TlCdAsSe3 (space group Pmn2_1) was studied in r²SCAN+rVV10, where its net spin moment equals 0.0 μB/atom.